{"formula": "TlYVCl₆", "sg": "No. 163", "xc": "r2SCAN+U+rVV10", "in-plane (ab) hole effective mass [m₀]": 42}